Simulation summary

β-phase Si3N4 (0001) surface with areal densities of 6.0 NH2/nm² and 6.0 NH/nm², band of the bend of NH bonded to two Si (mixed with the rock of NH2 bonded to Si; the lower in wavenumber of 2 such; one mode per cell) at the reacting site before the step N-MoF5* + N2H4 → N-MoF4(NHNH2)* + HF (earlier: MoF6 binds at N-H and loses F as HF; one surface proton had also moved), 1.5 nm² cell | r²SCAN+rVV10 | share of the assigned vibration in the band: 44 %
SiO2 on the polar faces of GaN, O atom (bonded to 1 Si at 1.65 Å and 2 Ga at 1.98 to 2.00 Å; 3.0 Å from the defect's centre; 0.6 Å into the amorphous SiO2 from the interface at the Ga face (0001) of GaN) at an N vacancy with added O (charge +1; 1.3 Å into the GaN from the interface at the Ga face (0001) of GaN) in a stack | HSE06 ΔSCF (remark: atoms' shifts narrowly missed their lab check; one small model of the interface) | O 1s CLS vs. the same atom with the defect absent: 0.79 eV